Simulation summary

Crystal  Space group  System  Theory  Remark  Result
Zr2Nb3Fe intermetallic  R-3m, No. 166  Mn_Nb, 1 out of 12  BEEF-vdW  -  density of states N(E) averaged over approximately EF ± 0.4 eV 0.960 states/eV per atom; electron spin polarization in an energy window around EF 1.85 %
magnesium chromium manganese sulfide Mg2CrMn3S8  R-3m, No. 166  neutral Cr_Mg, 28-atom simulation cell, with respect to the elemental phases  PET-OMat-S (machine-learned potential)  -  E_f 1.60 eV
LN-type TiZnO3  -  Ca_Zn, 1 out of 8  HSE  doubtful: it includes the strain energy of another functional's geometry  substitution energy E_sub -3.22 eV
Bi4Se3SCl4  Pm, No. 6  -  PET-OMat-S+D3(BJ) (machine-learned potential)  doubtful: the cell and its end members may not have kept one structure  ΔH_mix relative to BiSCl (Pnma) and BiSeCl (Pnma) 3.585 meV/atom
Ti2Pt3Zn intermetallic  C2/m, No. 12  (100) slab, 12.3 Å thick layer  HSE12  doubtful: it includes the strain energy of another functional's geometry  specific surface energy 1.96 J/m²
Ag2Cu3Al8 intermetallic  Cmmm, No. 65  (110) slab, 20.5 Å thick layer  GGA-PBEsol  doubtful  E_vac − EF 4.39 eV
yttrium aluminum antimonide Y6AlSb2  P-62m, No. 189  -  r2SCAN+SOC  -  density of states N(E) averaged over approximately EF ± 0.2 eV 1.268 states/eV per atom
Fe2Co3 intermetallic  P-6m2, No. 187  Ir_Co (site 4 of 4), 16.7% Ir doping  r²SCAN  -  density of states N(E) averaged over approximately EF ± 0.4 eV 0.977 states/eV per atom; electron spin polarization in an energy window around EF -61.42 %; net μ_spin per cell 20.62 μB; maximum local spin moment 2.889 μB
tin cadmium telluride Sn2CdTe3  Fmmm, No. 69  -  HISS  -  calculated bandgap energy 0.00 eV
Ta3Al2 intermetallic  P4/mbm, No. 127  -  GGA-PBEsol  without LO-TO splitting  top zone-centre optical mode 490 cm⁻¹
lanthanum rhodium selenide La3RhSe2  -  (001) slab, thickness ≈ 9 Å, indices referred to the ordered cell, S substituted for the outermost Se  GGA-PBEsol  -  density of states N(E) averaged over approximately EF ± 0.2 eV 0.718 states/eV per atom
Ti5Si3  P63/mcm  In substituting for Ti (15-fold site), 1 in 20  GGA-PBEsol  -  density of states N(E) averaged over approximately EF ± 0.4 eV 0.717 states/eV per atom
barium cadmium phosphide Ba2CdP2  Cmc2_1, No. 36  -  r²SCAN  -  electron effective mass m* 0.23 m0
palladium silicide Pd2Si  Fm-3m, No. 225  Bi_Si, 1 out of 8  MS-B86bl  -  substitution energy E_sub 2.48 eV
lead cadmium sulfide Pb2CdS3  Cmcm, No. 63  (001) slab, 8.7 Å thick layer  r2SCAN+SOC  -  ionisation energy 4.81 eV
ordered Hg0.25Zn0.75S0.25Te0.75  Amm2, No. 38  (010) slab, 12.7 Å thick layer  GGA-PBEsol  -  specific surface energy 0.35 J/m²
Pt7Ni5 intermetallic  P2/m, No. 10  -  r²SCAN  -  length of lattice vector a 5.386 Å; unit-cell edge length b 3.787 Å; lattice parameter c 8.443 Å
ordered W0.5Mo0.5Ge0.25Si1.75  P4mm, No. 99  neutral V_W (next to 4 Ge and 6 Si), 48 atoms/cell  optPBE-vdW  -  density of states N(E) averaged over approximately EF ± 0.4 eV 0.196 states/eV per atom
Ca2Pt2Cd intermetallic  -  (010) slab, ≈9 Å thick, Pt → Pd substitution at the outermost Pt sites  BLYP  -  density of states N(E) averaged over approximately EF ± 0.2 eV 0.390 states/eV per atom
Ti6MoCo5 intermetallic  Cmmm, No. 65  -  MACE-MPA-0 (machine-learned potential)  -  ΔHf -0.36 eV/atom
platinum sulfide PtS2  Fd-3m, No. 227  (001) slab, 5.0 Å thick layer  HSE  doubtful: it includes the strain energy of another functional's geometry  specific surface energy 0.89 J/m²
rubidium sodium chromium chloride Rb2NaCrCl6  Fm-3m, No. 225  Zn_Cr, 1 out of 4  BEEF-vdW  -  net μ_spin per cell 8 μB; maximum local spin moment 2.613 μB
SrCa8Bi6  R-3  (10-11) surface, 14.8 Å film  GGA-PBEsol  -  ionisation energy 3.38 eV
Ni5Sn intermetallic  R32, No. 155  Zn_Ni (next to 9 Ni and 3 Sn), 1 out of 20  GGA-PBEsol  -  net μ_spin per cell 0.001 μB; maximum local spin moment 0.000 μB